First-principles data

When C on O's site next to Nb on Hf's site in monoclinic HfO2 [P21/c] (charge +2, spin 1/2, on the O site with 3 Hf at a mean 2.08 Å, about C1 symmetry, nucleus: C with 1 O at 1.40 Å, 1 Nb at 2.02 Å and 1 Hf at 2.30 Å, part of the defect and with the most spin) is calculated with HSE06, the ¹³C hyperfine A-tensor eigenvalue closest to zero is 17.9 MHz, the intermediate-magnitude principal value of the ¹³C hyperfine tensor is 28.3 MHz, the largest-magnitude principal component of the carbon-13 HFC tensor is 197 MHz and the core-polarization correction to the ¹³C Fermi-contact hyperfine coupling is -68.2 MHz.
We ran rev-vdW-DF2//r2SCAN+rVV10 on the reaction SiH2Cl* → SiHCl* + H* (decomposition of an adsorbed fragment; the group's H moves to a surface Si atom that is three or more bonds from its site, and its Si atom bonds to a surface Si atom that is two bonds from its site) at the two atoms of one dimer (Si-SiH2Cl and Si-Cl) on otherwise clean Si(001) 2×1 surface with one P atom in the nearest equivalent outermost-layer site not bonded to the site (2.36 nm² surface cell) (remark: not checked against measurements; a bare dimer is flat rather than buckled in some state; the reference surface relaxed to a lower form) and found that its reaction energy is -0.26 eV and its E_rxn to the product, at the best site located is -0.74 eV.
When Fe-substituted 2H-WSe2 (P63/mmc, 4.17% of W replaced, N_Fe = 6.7×10²⁰ cm⁻³) (bulk layered crystal, periodic array of neutral dopants, at the pristine r2SCAN+rVV10 lattice, dopant on a -6m2 site, spin-orbit coupling not included) is calculated with TASK on r2SCAN+rVV10 geometries (remark: not checked against measurements), the calculated intrinsic band gap of the host material is 1.395 eV.
When the reaction Ni(PF3)4(g) + SiH3Cl(g) → NiSi(s) + 4 PF3(g) + H2(g) + HCl(g) is calculated with ωB97M-V with measured sublimation enthalpies and rev-vdW-DF2's formation energy of the solid (remark: this method missed its lab check), the heat of reaction at 298 K (ΔH) is 0.60 eV.
We ran r2SCAN with HSE06 band edges on nitrogen at the phosphorus position (N_{P}) in cubic ordered Ga0.75Al0.25P [P-43m] (ordered alloy, at the chemical-potential limit that minimizes the defect formation energy, μ_N = -1.76 eV and μ_P = 0 eV referenced to the elements) (remark: not checked against measurements) and found that its defect formation energy ΔHD,q (q = 0, EF = EV) is 2.58 eV and its defect formation energy at mid-gap is 2.58 eV.
We ran LAK ΔSCF on r2SCAN geometries on an O atom (of a hydroxyl; neighbours Ga at 1.90 Å (which has 5 O), Ga at 2.04 Å (6 O); H at 1.000 Å; 1.0 Å from the defect) at interstitial H (charge -1; as a hydroxyl; nearest metals Ga at 2.4 Å, Ga at 2.4 Å, Ga at 2.6 Å, Ga at 2.6 Å and Ga at 2.6 Å) in a-Ga2O3 (remark: a learned potential made the glass; metals trap two of the electrons; includes a lasting rearrangement of the glass; without the cell's charged background, about 0.2 eV higher per unit of positive charge) and found that its ΔEB(O 1s) with respect to the pristine-film O average is 0.35 eV.
When a near-interface V_O at Si(001)/SiO2, interface model 3 (0.4 Å from interface 1 in a-SiO2, coordinated by 2 Si) is calculated with HSE06 (remark: one site in one model; one charge is only metastable; this method missed its lab check), the thermodynamic charge-state transition energy (+2/0) from the top of the silicon valence band is -1.14 eV, the depth of the (+2/0) transition level below the Si conduction band edge is 2.26 eV, the (+2/0) charge transition level above the VBM of amorphous SiO2 is 2.31 eV, the CTL (+2/0) depth below the a-SiO2 CBM is 5.16 eV, the thermodynamic charge-state transition energy (+1/0) from the top of the silicon valence band is -2.55 eV and the depth of the (+1/0) transition level below the Si conduction band edge is 3.67 eV.
We ran PBEsol + non-self-consistent spin-orbit coupling on rescaled r2SCAN geometries on OsSi [Pm-3m] (remark: not checked against measurements) and found that its bulk ballistic G/A along [111] (T = 300 K) is 0.343 ×10¹⁵ S/m².